DFT results

- cadmium-doped wurtzite ZnS (25% of cation sites), zero stress, one Zn36Cd12S48 special quasirandom structure (SQS): r²SCAN+rVV10 mean basal-plane Born effective charge of Zn (⊥ c) 1.96 e, mean BEC of Zn along c 2.05 e, mean basal-plane Born effective charge of Cd (⊥ c) 2.06 e, mean BEC of Cd along c 2.16 e, mean basal-plane Born effective charge of S (⊥ c) -1.98 e, mean BEC of S along c -2.08 e
- (101) surface of α-cristobalite SiO2 with a single-silanol density of 4.9 nm⁻², O atom (in a molecule with no bond to the surface; bonded to C and Si; accepting an H bond from O) of intact adsorbed SiMe3(OEt), θ = 0.61 nm⁻²: PBEsol ΔSCF on r²SCAN+rVV10 geometries (remark: not checked against measurements) core-level O 1s binding-energy shift (relative to O bonded to C and Si in gaseous SiMe3(OEt)) 0.39 eV
- bulk brookite (Pbca) TiO2: r²SCAN+rVV10 (remark: not checked against measurements) volume per cation 31.94 Å³
- Ge-doped monoclinic ZrO2 (P21/c) with 3.12% of cation sites substituted, zero stress, one Zr31GeO64 special quasirandom structure (SQS): HSE06 on r²SCAN+rVV10 geometries (remark: not checked against measurements) energy difference from the polar Pca2_1 phase, E − E(Pca2_1) -59.2 meV per formula unit
- diamond-cubic Ge, vacancy, at the measured lattice, charge -3, spin 1/2, about C1 symmetry, nucleus: Ge with 4 Ge at 2.46 to 2.53 Å, 2.53 Å from the atom with the most spin: HSE06 (remark: probably depends on the cell's size; sensitive to the k-mesh; rough, as it's sensitive to the k-mesh; the isotropic part lacks core polarization) ⁷³Ge A-tensor principal component with the smallest absolute value -18.9 MHz, germanium-73 hyperfine tensor eigenvalue with the middle absolute value -19.7 MHz, largest-magnitude principal value of the ⁷³Ge hyperfine tensor -29.1 MHz
- aluminum substituting for nickel at the Σ5 (210)[001] symmetric tilt grain boundary in fluorite NiSi2, solute swapped for a Ni atom 1.6 Å from the plane of the boundary, one per 1.30 nm² of boundary area: r²SCAN (remark: not checked against measurements) ΔE_seg from a substitutional site in bulk NiSi2 (negative = attractive) -0.21 eV
- gas-phase silyl group transfer between TaBr5 and SiHCl3 producing Ta(SiCl3)Br4 and HBr: ωB97M-V//ωB97X-D3(BJ) transmission coefficient κ (Eckart tunneling, highest TS, 100 °C) 1, transmission coefficient κ (Eckart tunneling, highest TS, 200 °C) 1, transmission coefficient κ (Eckart tunneling, highest TS, 300 °C) 1, transmission coefficient κ (Eckart tunneling, highest TS, 400 °C) 1
- polar orthorhombic (Pca21) Hf0.5Zr0.5O2 with uncompensated vacancies on 4.69% of the O sites, stress-free, one quasi-random Hf16Zr16O61 cell, single domain, axis 1 the long one and 3 along the polarization as counted from fluorite: r²SCAN+rVV10 (remark: not checked against measurements) stiffness matrix element C11 382 GPa, stiffness matrix element C22 378 GPa, stiffness matrix element C33 333 GPa, stiffness matrix element C23 119 GPa, stiffness matrix element C13 113 GPa, stiffness matrix element C12 155 GPa
- gas-phase dissociative electron attachment e⁻ + tBu-dad → (CH3)3CNCHCNC(CH3)3⁻ + H, parent molecule: 1,4-di-tert-butyl-1,4-diazabutadiene: r²SCAN-D4//ωB97X-D3(BJ) (remark: not checked against measurements) thermochemical threshold Eth(0 K) 2.78 eV
- the gas-phase reaction Mo(vinyl)F5 → MoF5 + vinyl: PBE0-D3(BJ) interatomic distance from molybdenum to the carbon atom of the leaving ligand in the reactant 2.103 Å, total Wiberg-Mayer bond order to the leaving ligand 0.88, relaxed force constant of the breaking bond 210 N/m, Bader fragment charge of the leaving ligand before dissociation -0.09 e, De (frozen fragment geometries) 252 kJ/mol
- gaseous tetrakis(ethylmethylamido)titanium (Ti(NEtMe)4), N atom (bonded to 2 C and Ti; one of 4 alike), isolated gas-phase molecule: r²SCAN ΔSCF on r²SCAN+rVV10 geometries N 1s core-electron binding energy (CEBE) relative to vacuum after calibration to a single measured line 402.60 eV, N 1s XPS peak shift in binding energy, referenced to N with 3 bonded H neighbours in NH3 vapour -2.92 eV, N 1s initial-state shift vs. N bound to 3 H in NH3(g) -0.38 eV, final-state term of ΔBE(N 1s) vs. gas-phase NH3 (reference N bonded to 3 H) -2.54 eV
- surface-fluorinated α-Al2O3(0001), 15.3 F nm⁻², reaction Al(OCH3)2* + F* + Si(CH3)3(OCH3)(g) → Al(OCH3)3* + SiF(CH3)3(g) at a top Al atom (originally bonded to 3 O and 3 F), 1.37 nm² supercell: rev-vdW-DF2//r²SCAN+rVV10 (remark: not checked against measurements; a state may be metastable) ΔE_uptake of the ligand -0.03 eV
- SiF* on Si-terminated PtSi(011) (axis setting b < a < c), supercell area of 1.58 nm²: r²SCAN+rVV10//rev-vdW-DF2 (remark: not checked against measurements; lies above a mixture of thinner and denser layers in rev-vdW-DF2) mean energy of formation per adspecies at a surface density of 5.1 nm⁻², relative to HF(g), SiH4(g) and H2(g) -1.59 eV
- aqueous [Ru(SO4)(H2O)5]⁺, octahedral, doublet, ligand bound by 1 sulfuryl O; ligand, in any protonation state: sulfate: B3LYP-D4/C-PCM with no outer waters largest harmonic wavenumber 3782 cm⁻¹
- an N dangling bond (backed by two Ga and one Al) near the interface of SiO2 on the polar faces of Al0.25Ga0.75N, 0.8 Å into the Al0.25Ga0.75N from interface 2, the N face, (000-1), of Al0.25Ga0.75N against SiO2, total charge 0, reaction: N• + H2 → N-H + H: HISS (remark: one path at one site in one model; not checked against measurements) Ea,rev 0.77 eV
- a-Ga-Zn-O (cation ratio Ga:Zn = 1:5), O vacancy (charge +1; the missing O was bonded to 5 Zn; nearest metals Zn at 2.2 Å, Zn at 2.2 Å, Zn at 2.3 Å, Zn at 2.4 Å and Zn at 2.7 Å): HSE06 (remark: not checked against measurements; a learned potential made the glass; it may ionize in a larger cell) energy above the average of the two neighbouring charge states (positive values indicate a form that is never stable) 0.34 eV
- freestanding (111)-oriented cubic Fm-3m HfO2 thin film with a thickness of 5 cation layers, at +1.5% biaxial strain, bare, held to its symmetry: r²SCAN+rVV10 (remark: this method missed its lab check; keeps its phase only while its symmetry is held) relative change in interlayer spacing from the bulk value for cation layers 1 and 2 (layer 1 at the surface, mean of the two faces) -1.6 %, relative change in interlayer spacing from the bulk value for cation layers 2 and 3 (layer 1 at the surface, mean of the two faces) 0.3 %
- Mo(110) with 8.0×10¹⁴ cm⁻² F adsorbed on the terrace, etch step *MoOF2 + *F → MoOF3(g) (the Mo is an adatom, and takes F from the terrace), 1.12 nm² supercell: RPBE//r²SCAN+rVV10 (remark: not checked against measurements; a structure isn't fully relaxed) reaction barrier with respect to the path's starting point 0.54 eV, ETS − E_products(ads) 0.17 eV
- Si–O bond cleavage in the zirconium silicate cluster model Si(OH)3–OZr(OH)3 by F⁻ in aqueous solution, explicit solvation by 3 further H2O, 1 mol dm⁻³ etchant, by an associative mechanism: ωB97M-V/SMD//B3LYP-D4 (remark: this method missed its lab check; the metal has fewer neighbors than in many solids, so may react far more easily than its film; the metal may hold too few waters; forms with a further bridge, which can be much lower, were left out) Gibbs free energy of activation ΔG‡ at 25 °C for the greatest climb from the reactants or any previously reached minimum 68.0 kJ/mol, log10 of the pseudo-first-order Eyring rate constant per bond in s⁻¹ at 25 °C and 1 mol/L etchant 0.9
- amorphous 3:1:2 indium-gallium-zinc oxide, O atom (neighbours Zn at 1.89 Å (which has 4 O), Zn at 1.99 Å (5 O), In at 2.15 Å (5 O), In at 2.39 Å (4 O); 3.57 Å from the defect) at an O vacancy (charge 0; the missing O was bonded to 2 In and 1 Ga; nearest metals In at 1.7 Å, In at 1.9 Å, Ga at 2.3 Å, In at 3.3 Å and In at 3.7 Å), broadening of 1 eV, energy axis shifted so the ZnO peak matches experiment: r²SCAN with half a core hole (remark: not checked against measurements; a learned potential made the glass; it may ionize in a larger cell) maximum cross-section σ_max of the 1st of 4 O K-edge absorption peaks 1.24 Mb, cross section at the 2nd of 4 maxima in the O K-edge NEXAFS 0.66 Mb, O K-edge XAS peak height (absolute cross section, 3rd of 4 peaks) 0.67 Mb, σ_abs at the 4th of 4 O K-edge maxima 0.45 Mb
- aqueous conversion of [TiO(C2H4NO2)(OH)2(H2O)]⁻ (distorted octahedral, singlet, ligand bound by 1 amine N and 1 carboxyl O) to [Ti(C2H4NO2)(OH)4]⁻ (octahedral, singlet, ligand bound by 1 amine N and 1 carboxyl O), balanced by liquid water; ligand, in any protonation state: glycinate: LC-ωPBE-D3(BJ)/SMD//B3LYP-D4 with no outer waters (remark: not checked against measurements) standard ΔG at 25 °C 4.6 kJ/mol
- elementary step Al(C2H5)I* → Al(C2H5)* + I* on the Al-terminated (110) surface of γ-TiAl: rev-vdW-DF2 d(Al–I) at the transition state for the bond being cleaved 3.31 Å, magnitude of the imaginary frequency at the transition state in the rigid-slab approximation 22 cm⁻¹, net QTAIM charge on the adsorbate in the transition state -0.68 e, change in forward activation energy on including zero-point energy 0.00 eV
- polar orthorhombic (Pca21) ZrO2 with S on 6.25% of the anion sites, at zero stress, Zr32O60S4 supercell without domain walls, tensor axes: 1 long axis, 3 along P (P = 0 in fluorite): LDA (remark: not checked against measurements) piezoelectric tensor component e33 -2.04 C m⁻², piezoelectric tensor component e31 -0.83 C m⁻², piezoelectric tensor component e32 -2.22 C m⁻², piezoelectric tensor component e15 -0.26 C m⁻², piezoelectric tensor component e24 0.53 C m⁻²
- wurtzite AlN (P63mc), Ge on Al's site next to a vacancy of N, charge 0, atom: N with 3 Al at 1.88 to 1.89 Å and 1 Ge at 1.97 Å, 2.0 Å from the defect: r²SCAN ΔSCF (remark: such values missed their lab check) ΔBE(N 1s) vs. defect-free bulk -0.13 eV, initial-state contribution to the N 1s core-level shift relative to the perfect crystal 0.28 eV, final-state contribution to the N 1s core-level shift relative to the perfect crystal -0.41 eV
- cubic rocksalt (B1) GaN with magnesium and niobium substituting 8.33% and 4.17% of the cations, respectively, zero stress, one Ga42Mg4Nb2N48 special quasirandom structure (SQS): LDA (remark: not checked against measurements) a-axis lattice constant 4.207 Å
- amorphous 4:1:1 indium-gallium-zinc oxide, In atom (with a share of the trapped electrons; neighbours O at 2.08, 2.10 and 2.15 Å; nearest metal In at 2.86 Å; 1.48 Å from the defect) at an O vacancy (charge 0; the missing O was bonded to 3 In; nearest metals In at 1.5 Å, In at 1.9 Å, In at 2.9 Å, In at 3.5 Å and In at 3.7 Å): HSE06 ΔSCF on r²SCAN geometries (remark: not checked against measurements; a learned potential made the glass; the structure isn't a minimum in HSE06) ΔEB(In 3d) with respect to the pristine-film In average -0.50 eV
- a-Ga-Zn-O (cation ratio Ga:Zn = 1:2), O atom (bonded to 1 Ga and 2 Zn; to 2 Ga and 2 Zn without the defect; 2.83 Å from the defect) at interstitial H (charge -1; as a hydroxyl; nearest metals Zn at 2.3 Å, Zn at 2.4 Å, Ga at 2.6 Å, Ga at 2.6 Å and Ga at 2.9 Å): LAK on r²SCAN geometries (remark: such values missed their lab check; a learned potential made the glass; metals trap two of the electrons, and in HSE06 such forms are almost never as stable as charge +1) NQCC C_Q for ¹⁷O -3.53 MHz
- polar orthorhombic (Pca21) HfO2 with Ba on 6.25% of the cation sites and Mo on 6.25% of the cation sites, zero stress, one Hf28Ba2Mo2O64 special quasirandom structure (SQS): r²SCAN+rVV10 (remark: not checked against measurements; uncertain, as one strain is very soft) Hill average of the bulk modulus, KH 166 GPa, shear modulus (Voigt–Reuss–Hill average) 91 GPa
- C2 Si1 Ti3 (P63/mmc), interstitial ruthenium atom: r²SCAN (remark: not checked against measurements) heat of solution of Ru from bulk ruthenium 0.50 eV
- gaseous Mg(O2CH), name: (formato)magnesium: binary-encounter-Bethe (BEB) theory on Hartree-Fock orbitals with an ωB97M-V threshold (remark: not checked against measurements) electron collisional ionisation rate coefficient in a Maxwellian plasma with kT_e = 2 eV 9.1e-16 m³/s, electron collisional ionisation rate coefficient in a Maxwellian plasma with kT_e = 3 eV 4e-15 m³/s, electron collisional ionisation rate coefficient in a Maxwellian plasma with kT_e = 5 eV 1.6e-14 m³/s, electron collisional ionisation rate coefficient in a Maxwellian plasma with kT_e = 10 eV 6e-14 m³/s
- Ru(0001) with 1.0×10¹⁴ cm⁻² Cl adsorbed on the terrace, etch step *RuO2 + *Cl → RuO2Cl(g) (the Ru is an adatom, and takes Cl from the terrace), 1.01 nm² supercell: r²SCAN+rVV10 (remark: not checked against measurements; a structure isn't fully relaxed; the open-shell product is less sure) desorption energy of the product molecule 4.68 eV
- otherwise H-saturated Si(001)(2×1) containing rebonded SB steps, reaction GeCl4(g) → GeCl3* + Cl* (dissociative adsorption) at two neighbouring rebonded atoms at a step's foot (bare Si and bare Si), 4.73 nm² supercell: rev-vdW-DF2//r²SCAN+rVV10 (remark: r2SCAN+rVV10 missed its lab check on barriers; a lower path may exist) energy barrier measured from the adsorbed state 0.02 eV, transition state energy with respect to the isolated reactants -0.41 eV, Ea,rev 3.03 eV, ΔE‡_overall, largest rise from any state to a subsequent one 0.02 eV